Simulation summary

crystal, symmetry, system, method, remark, result, lab value
K2NiSi2O6, Fdd2, -, PBE+U, -, volume 15.2 Å³ per atom, -
Cu2In3Sn, Amm2, external pressure of 3 GPa, r²SCAN, -, lattice constant a 4.373 Å; lattice constant b 3.220 Å; lattice constant c 16.98 Å; density 8.198 g/cm³; mean distance to the nearest neighbour 2.791 Å; longest distance from Sn to its first shell of neighbours 3.235 Å, -
FeBiI, Pmn21, "-2.25% [001] uniaxial strain, lateral dimensions fixed", PBEsol, -, density of states within about 0.2 eV of the Fermi level 0.832 states/eV per atom; spin polarisation near the Fermi level -44.70 %; largest spin moment on one atom 1.719 μB, -
O3-NaVO2, -, (001) in-plane biaxial strain of -1.5%, PBEsol, not the ground state, lattice constant a 2.908 Å; lattice constant c 16.35 Å; density 4.397 g/cm³; mean distance to the nearest neighbour 2.096 Å; shortest distance from Na to its first shell of neighbours 2.320 Å; longest distance from Na to its first shell of neighbours 2.321 Å, "unstrained NaVO2 (α-NaFeO2 type, R-3m): a = 3.01, c = 16.07 Å (approximate, recalculated lattice parameters)"
SnSi7C5Ge3, Pm, -, PBEsol, -, density of states within about 0.4 eV of the Fermi level 0.202 states/eV per atom, -
NaAlTe2, I4/mcm, -, HSEsol, -, calculated smallest direct gap 1.957 eV, -
SrFePbBi, I4/mmm, -, PBEsol, -, magnetic moment 0.00 μB per atom, -
Al8P7As, Cm, -, r²SCAN, -, mean distance from the Al site to its 4 nearest neighbours 2.380 Å, -